First-principles data

We ran HSE06 hybrid DFT on GaLiSe2 (I-42d) and found that its formation energy is -1.0 eV/atom.